DFT results

1. ordered InSe0.25S0.75 (Cc): r2SCAN+rVV10 formation energy -0.68 eV/atom
2. Pt2IrTeSe5 (Cm): r²SCAN bulk modulus 54 GPa
3. KFeS2 (P21/c), (100) surface: r²SCAN ionization potential 4.46 eV
4. TiV2O6 (C2/m): r2SCAN+U theoretical band gap 0.54 eV